r²SCAN run on added sulfur atom in amorphous MoN, mean over sampled cells, zero-point vibrations neglected (remark: not checked against measurements; a most stable site has a host atom moved to another place, and a lower one may have been missed; an unconverged hop may be higher; leaves out a cell with no converged saddle; for H in metallic glasses such barriers are mostly above the measured ones; a learned potential made the glass) finished: activation energy of diffusion = 3.95 eV